- Pd3BiSbTe2 (space group P3m1): r²SCAN+rVV10 decomposition energy (negative if stable) 25 meV atom⁻¹, DOS at the Fermi level 0.42 per eV per atom
- LuTa3Re3Os (space group R-3m): DFT (r2SCAN) theoretical band gap 0.00 eV
- spinel HgIn2S4, (311) slab: DFT (r2SCAN) surface energy σ 0.48 J/m²
- CuTi15O32 (space group C2/m): r²SCANh volume 10.3 Å^3/atom
- CaRh2B2 (space group Fddd): r²SCAN+rVV10 calculated density 6.23 g/cm3, E_coh 5.97 eV per atom, DOS at the Fermi level 0.159 per eV per atom
- rhombohedral BiAlO3 (space group R3c): DFT (PBEsol) theoretical band gap 2.82 eV
- Cs2GeTe2S (space group C2/m): DFT (r2SCAN) E_f -0.92 eV per atom
- ordered ZnBeTe0.5Se1.5 (space group Pc): DFT (r2SCAN) elastic shear modulus 38 GPa, Young modulus 96 GPa
- Ca2MgScAlSiS8 (space group P2_1/m): DFT (r2SCAN) volume 22.9 Å^3/atom
- ScMoO3 (space group R-3): r²SCAN+U E_f -2.91 eV per atom
- Cr5S8 (space group C2/m): hybrid DFT (HSE06) theoretical band gap 0.00 eV
- SnC2O4 (space group C2/c): r²SCAN+rVV10 total magnetic moment per atom 0.00 μ_B/atom